First-principles data

Compound & Case & Functional & Remark & Result \\
\hline
gaseous HF & - & PBE0-D3(BJ) & - & μ 1.80 D; HOMO eigenvalue -11.82 eV; calculated HOMO–LUMO energy gap 11.44 eV; zero-point vibrational energy 24.8 kJ mol⁻¹; S°(298 K) 174 J/(mol K) \\
reaction SiF* + H* → HF* + Si* on Si-terminated C49-TiSi2(021) (axes a < c < b) & - & harmonic transition-state theory on optB88-vdW//rev-vdW-DF2 & the same calculation in rev-vdW-DF2 missed its lab check on barriers & log10(k$_{f}$/s⁻¹) at 200 °C, per site at unit coverages -9.2; log10(k$_{f}$/s⁻¹) at 300 °C, per site at unit coverages -5.3; log10(k$_{f}$/s⁻¹) at 400 °C, per site at unit coverages -2.5; common logarithm of the rate constant of the back reaction in s⁻¹ per site, at 300 °C and unit coverages 8.1 \\
amorphous SiO2 with 4.1 OH per nm², carrying the product of O-H* + Ru(EtCp)(dmpd) → O-Ru(EtCp)* + Hdmpd & reaction Ru(EtCp)* + H2 → RuH* + EtCpH, 1.45 nm² periodic slab, gas held at 10 Pa & transition-state theory on HSE06-D3(BJ)//r2SCAN+rVV10 & not checked against measurements; one patch of a glass that a learned potential made; the precursor's own reaction is doubtful; the reference surface isn't in its lowest form; the reference surface relaxed to a lower form; the saddle may be that of another motion; the slab has a lower form; with estimated vibrations & Arrhenius activation energy of the surface reaction starting from the adsorbed state at 250 °C 1.57 eV; log10[k(250 °C)/s⁻¹] for the adsorbed precursor state reacting -2.4; base-10 logarithm of the reverse rate coefficient in s⁻¹ at 250 °C 2.8; log10(r$_{fwd}$ / s⁻¹) per site at 250 °C, reverse reaction neglected -9.5 \\
InGaZnO$_{4}$ (amorphous) & Ga atom (with a share of the trapped electrons; neighbours O at 1.85, 1.93 and 1.97 Å; nearest metal Zn at 2.42 Å; 1.53 Å from the defect) at an O vacancy (charge 0; the missing O was bonded to 1 Ga and 3 Zn; nearest metals Ga at 1.5 Å, Zn at 1.5 Å, Zn at 2.6 Å, Zn at 2.7 Å and Ga at 3.6 Å) & DFT (r2SCAN) & such values missed their lab check; a learned potential made the glass & ⁷¹Ga quadrupole coupling C_Q (eQV_zz/h) -30.0 MHz; asymmetry parameter η of the electric field gradient tensor 0.53 \\